DFT results

Ca2RhAl3 (space group R-3m), neutral Ca-on-Al antisite, 24-atom cell, from the pure elements / PET-OMat-S (machine-learned potential) / defect formation energy 1.86 eV
tetragonal Ti₃TaRu₂ (space group No. 123), neutral Ru antisite on the Ti site (RuTi) (8-fold site), 24-atom simulation cell, with respect to the elemental phases / r²SCAN+SOC / defect formation energy 2.89 eV
triclinic InGa₇Te₂Se₆ (space group No. 1), neutral Se vacancy (VSe) (site 5 of 6), 32-atom simulation cell, with respect to the elemental phases / rVV10 / defect formation energy 2.67 eV
tetragonal CsMnF₄ (space group No. 85), neutral Mn vacancy (VMn), 24-atom simulation cell, with respect to the elemental phases / HSE06 (remark: doubtful: the cell, or its vacuum, may be too small for this result) / defect formation energy 9.92 eV
tetragonal Fe₃Ni₄Ga (space group No. 139), neutral Ni antisite on the Ga site (NiGa), 32-atom simulation cell, with respect to the elemental phases / r2SCAN / defect formation energy 0.39 eV
tetragonal Rh₂ZnIn₅ (space group No. 84), neutral Zn antisite on the In site (ZnIn) (2-fold site), 32-atom simulation cell, with respect to the elemental phases / PET-OMAD-S (machine-learned potential) / defect formation energy 0.14 eV
trigonal AgCu₃Al₂ (space group No. 156), neutral Cu vacancy (VCu) (site 3 of 3), 54-atom simulation cell, with respect to the elemental phases / r2SCAN / defect formation energy 0.85 eV
CsGaSe2 (space group C2), neutral Ga vacancy (site 2 of 2), 32-atom cell, from the pure elements / r2SCAN / defect formation energy 4.11 eV
rhombohedral Ti₅C₃P₂ (space group No. 166), neutral Ti vacancy (VTi) (site 1 of 3), 40-atom simulation cell, with respect to the elemental phases / PBEsol / defect formation energy 7.98 eV
HfRuPdGa (space group I-4m2), neutral H interstitial, 32-atom cell, from the pure elements / N12 (remark: doubtful: it includes the strain energy of another functional's geometry) / defect formation energy 0.37 eV
trigonal HfZr₂S₄Se₂ (space group No. 164), neutral S antisite on the Se site (SSe), 36-atom simulation cell, with respect to the elemental phases / LDA (remark: doubtful: it includes the strain energy of another functional's geometry) / defect formation energy -0.45 eV
NiCu3 (space group C2/m), neutral Cu vacancy (site 3 of 3), 32-atom cell, Cu-rich / LDA (remark: doubtful: it includes the strain energy of another functional's geometry) / defect formation energy 1.73 eV
tetragonal SnSi₄ (space group No. 119), neutral Sn vacancy (VSn), 30-site supercell, μ_Sn at the Sn-rich limit / r2SCAN / defect formation energy 2.64 eV
rhombohedral MgTi₂C (space group No. 166), neutral Mg antisite on the Ti site (MgTi), 28-atom simulation cell, with respect to the elemental phases / r²SCAN+D3(BJ) / defect formation energy 1.79 eV
orthorhombic TiCuAl (space group No. 38), neutral Cu antisite on the Ti site (CuTi) (next to 5 Al, 7 Cu and 4 Ti), 36-atom simulation cell, with respect to the elemental phases / PBEsol / defect formation energy 0.77 eV
hexagonal LaPt₂Al₃ (space group No. 191), neutral La vacancy (VLa), 36-atom simulation cell, with respect to the elemental phases / PBEsol / defect formation energy 4.57 eV